DFT results

Within r2SCAN+rVV10, rhombohedral In₂N₄ScW₂ (No. 166) is found to have a modulus of elasticity in shear of 88 GPa and a Young's modulus E of 227 GPa.

Within DFT (r2SCAN), Ba5Ge3 (I4/mcm) is found to have a modulus of elasticity in shear of 15 GPa and a Young's modulus E of 38 GPa.

orthorhombic Ag₃B₅O₉ (No. 19) was studied in DFT (r2SCAN), where its modulus of elasticity in shear equals 47 GPa and its Young's modulus E equals 119 GPa.

Within DFT (r2SCAN), tetragonal Al₆Sc₂Ti (No. 141) is found to have a modulus of elasticity in shear of 87 GPa and a Young's modulus E of 203 GPa.

Within DFT (r2SCAN), Ca3Cu2Ga9 (Immm) is found to have a modulus of elasticity in shear of 46 GPa and a Young's modulus E of 112 GPa.

Within DFT (r2SCAN), hexagonal Mg₁₄SnZn (No. 187) is found to have a modulus of elasticity in shear of 20 GPa and a Young's modulus E of 52 GPa.

orthorhombic H₂LaNa₃O₂ (No. 51) was studied in DFT (r2SCAN), where its modulus of elasticity in shear equals 26 GPa and its Young's modulus E equals 65 GPa.

trigonal CNd₆O₇ (No. 149) was studied in DFT (r2SCAN), where its modulus of elasticity in shear equals 37 GPa and its Young's modulus E equals 99 GPa.

Within r2SCAN+U+rVV10, monoclinic CoHfO₆Y₂ (No. 14) is found to have a modulus of elasticity in shear of 72 GPa and a Young's modulus E of 188 GPa.

Within DFT (r2SCAN), orthorhombic B₂NiZr (No. 63) is found to have a modulus of elasticity in shear of 182 GPa and a Young's modulus E of 437 GPa.

Within DFT (r2SCAN), tetragonal CoFeNi₂ (No. 123) is found to have a modulus of elasticity in shear of 88 GPa and a Young's modulus E of 230 GPa.

cubic CoN₈Ti₇ (No. 225) was studied in DFT (r2SCAN), where its modulus of elasticity in shear equals 189 GPa and its Young's modulus E equals 464 GPa.

Within r2SCAN+rVV10, BaCaSi2N4 (P21/c) is found to have a modulus of elasticity in shear of 44 GPa and a Young's modulus E of 118 GPa.

Within DFT (r2SCAN), ZrSn2O6 (Pbcn) is found to have a modulus of elasticity in shear of 84 GPa and a Young's modulus E of 219 GPa.

Within r2SCAN+D4, trigonal ClGaPtTe₃ (No. 164) is found to have a modulus of elasticity in shear of 16 GPa and a Young's modulus E of 40 GPa.

Ba4AsSe3 (I4/mmm) was studied in r2SCAN+rVV10, where its modulus of elasticity in shear equals 20 GPa and its Young's modulus E equals 52 GPa.